Calculated properties

Task: estimate the DFT (r2SCAN) result for SrAu2O4 (space group No. 88).
Answer: magnitude of the Au quadrupole coupling constant 150 MHz and highest zero-field quadrupole resonance frequency of the Au nuclei 79.7 MHz

Task: estimate the DFT (r2SCAN) result for Mg2Ir2Ge (space group P4/mbm).
Answer: magnitude of the Ir quadrupole coupling constant 267 MHz and highest zero-field quadrupole resonance frequency of the Ir nuclei 133 MHz

Q: What does DFT (r2SCAN) give for BaHg2O2Cl2 (space group P4/mbm)?
A: The magnitude of the Hg quadrupole coupling constant is 526 MHz and the highest zero-field quadrupole resonance frequency of the Hg nuclei is 263 MHz.

Q: What does DFT (r2SCAN) give for CaLaAl (space group No. 12)?
A: The magnitude of the La quadrupole coupling constant is 58.8 MHz, the highest zero-field quadrupole resonance frequency of the La nuclei is 12.6 MHz, the electric field gradient (EFG) V_zz at aluminum nuclei is -1.37 ×10²¹ V/m², the Al quadrupolar asymmetry parameter η_Q is 0.99, the magnitude of the Al quadrupole coupling constant is 4.85 MHz and the highest zero-field quadrupole resonance frequency of the Al nuclei is 1.28 MHz.

Q: What does DFT (r2SCAN) give for BaIrGe2 (space group No. 63)?
A: The magnitude of the Ir quadrupole coupling constant is 129 MHz and the highest zero-field quadrupole resonance frequency of the Ir nuclei is 72.7 MHz.

Task: estimate the r2SCAN+U result for La2CuCoO6 (space group No. 14).
Answer: magnitude of the Cu quadrupole coupling constant 6.87 MHz, highest zero-field quadrupole resonance frequency of the Cu nuclei 3.48 MHz, electric field gradient (EFG) V_zz at cobalt nuclei 19.7 ×10²¹ V/m², Co quadrupolar asymmetry parameter η_Q 0.32, magnitude of the Co quadrupole coupling constant 200 MHz and highest zero-field quadrupole resonance frequency of the Co nuclei 42.5 MHz

Task: estimate the DFT (r2SCAN) result for K2YbHgF6 (space group No. 5).
Answer: magnitude of the Hg quadrupole coupling constant 45.4 MHz and highest zero-field quadrupole resonance frequency of the Hg nuclei 23.8 MHz

Q: What does DFT (r2SCAN) give for ScIr4Ga3 (space group No. 123)?
A: The magnitude of the Ir quadrupole coupling constant is 195 MHz and the highest zero-field quadrupole resonance frequency of the Ir nuclei is 99.1 MHz.

Task: estimate the DFT (r2SCAN) result for AuIrS2 (space group R-3m).
Answer: magnitude of the Ir quadrupole coupling constant 287 MHz and highest zero-field quadrupole resonance frequency of the Ir nuclei 144 MHz

Task: estimate the DFT (r2SCAN) result for SrIrIn3 (space group No. 11).
Answer: magnitude of the Ir quadrupole coupling constant 123 MHz and highest zero-field quadrupole resonance frequency of the Ir nuclei 61.7 MHz

Q: What does DFT (r2SCAN) give for Sr2IrGa7 (space group No. 115)?
A: The magnitude of the Ir quadrupole coupling constant is 312 MHz and the highest zero-field quadrupole resonance frequency of the Ir nuclei is 156 MHz.

Q: What does r2SCAN+rVV10 give for KAuI2 (space group No. 166)?
A: The magnitude of the Au quadrupole coupling constant is 505 MHz and the highest zero-field quadrupole resonance frequency of the Au nuclei is 252 MHz.

Q: What does DFT (r2SCAN) give for Zr3RuIr2 (space group No. 65)?
A: The magnitude of the Ir quadrupole coupling constant is 114 MHz and the highest zero-field quadrupole resonance frequency of the Ir nuclei is 57.1 MHz.

Q: What does DFT (r2SCAN) give for Ba6PdPt2Au (space group No. 146)?
A: The magnitude of the Au quadrupole coupling constant is 70.0 MHz and the highest zero-field quadrupole resonance frequency of the Au nuclei is 35.0 MHz.

Task: estimate the DFT (r2SCAN) result for Cu4Au4In (space group No. 87).
Answer: magnitude of the Au quadrupole coupling constant 63.7 MHz and highest zero-field quadrupole resonance frequency of the Au nuclei 34.5 MHz

Task: estimate the r2SCAN+U result for HgMnTeO6 (space group No. 149).
Answer: magnitude of the Mn quadrupole coupling constant 8.17 MHz and highest zero-field quadrupole resonance frequency of the Mn nuclei 2.45 MHz

Q: What does DFT (r2SCAN) give for CaAuZn3 (space group No. 63)?
A: The magnitude of the Au quadrupole coupling constant is 156 MHz and the highest zero-field quadrupole resonance frequency of the Au nuclei is 79.0 MHz.

Task: estimate the DFT (r2SCAN) result for Sr2LaAu (space group No. 99).
Answer: magnitude of the Au quadrupole coupling constant 46.3 MHz and highest zero-field quadrupole resonance frequency of the Au nuclei 23.2 MHz

Task: estimate the DFT (r2SCAN) result for Pd2AuGa (space group P4/mmm).
Answer: magnitude of the Au quadrupole coupling constant 231 MHz and highest zero-field quadrupole resonance frequency of the Au nuclei 115 MHz

Q: What does r2SCAN+rVV10 give for Cs2AuCl5 (space group No. 107)?
A: The magnitude of the Au quadrupole coupling constant is 146 MHz and the highest zero-field quadrupole resonance frequency of the Au nuclei is 72.8 MHz.

Q: What does DFT (r2SCAN) give for Sr2Ir3AuGe4 (space group No. 115)?
A: The magnitude of the Au quadrupole coupling constant is 231 MHz and the highest zero-field quadrupole resonance frequency of the Au nuclei is 116 MHz.

Q: What does DFT (r2SCAN) give for Mg4AuBi (space group No. 123)?
A: The magnitude of the Au quadrupole coupling constant is 205 MHz and the highest zero-field quadrupole resonance frequency of the Au nuclei is 102 MHz.

Q: What does DFT (r2SCAN) give for CrIr8 (space group No. 139)?
A: The magnitude of the Cr quadrupole coupling constant is 0.180 MHz.

Task: estimate the DFT (r2SCAN) result for MoPdPt6 (space group No. 123).
Answer: magnitude of the Pd quadrupole coupling constant 11.3 MHz and highest zero-field quadrupole resonance frequency of the Pd nuclei 3.39 MHz

Q: What does DFT (r2SCAN) give for ScIr2Ga3 (space group Cmcm)?
A: The magnitude of the Ir quadrupole coupling constant is 329 MHz and the highest zero-field quadrupole resonance frequency of the Ir nuclei is 173 MHz.

Task: estimate the DFT (r2SCAN) result for NiIr (space group No. 62).
Answer: magnitude of the Ir quadrupole coupling constant 53.0 MHz and highest zero-field quadrupole resonance frequency of the Ir nuclei 28.1 MHz

Q: What does DFT (r2SCAN) give for Hf2AuSb3 (space group No. 115)?
A: The magnitude of the Au quadrupole coupling constant is 225 MHz and the highest zero-field quadrupole resonance frequency of the Au nuclei is 113 MHz.

Task: estimate the DFT (r2SCAN) result for BaAu2Ga2Sn (space group No. 164).
Answer: magnitude of the Au quadrupole coupling constant 166 MHz and highest zero-field quadrupole resonance frequency of the Au nuclei 83.2 MHz

Task: estimate the DFT (r2SCAN) result for SrAuAl (space group No. 129).
Answer: magnitude of the Au quadrupole coupling constant 33.2 MHz and highest zero-field quadrupole resonance frequency of the Au nuclei 16.6 MHz

Task: estimate the DFT (r2SCAN) result for Ca5Ge2Sb (space group No. 140).
Answer: magnitude of the Sb quadrupole coupling constant 41.8 MHz and highest zero-field quadrupole resonance frequency of the Sb nuclei 12.1 MHz

Task: estimate the DFT (r2SCAN) result for BaAuSn2 (space group No. 63).
Answer: magnitude of the Au quadrupole coupling constant 48.5 MHz and highest zero-field quadrupole resonance frequency of the Au nuclei 27.7 MHz

Q: What does DFT (r2SCAN) give for Sr2IrZn6 (space group No. 164)?
A: The magnitude of the Ir quadrupole coupling constant is 29.4 MHz and the highest zero-field quadrupole resonance frequency of the Ir nuclei is 14.7 MHz.